Calculations on LaPd7O12 (space group Im-3) with r2SCAN meta-GGA yield a DOS at E_F of 0.40 per eV per atom.
Calculations on GaSnS2 (space group I4/mcm) with r2SCAN meta-GGA yield a DOS at E_F of 0.26 per eV per atom.
Calculations on SrFe₂Al₃ (space group Cmcm) with r2SCAN meta-GGA yield a DOS at E_F of 0.59 per eV per atom.
Calculations on Sc₂VIr₅B₂ (space group P4/mbm) with r2SCAN meta-GGA yield a DOS at E_F of 0.24 per eV per atom.